First-principles data

| crystal | space group | theory | lowest ω_opt(Γ) (< 0 if imaginary) [1/cm] |
|---|---|---|---|
| BaGa | R-3m | PET-OMat-S (machine-learned potential) | 35.35 |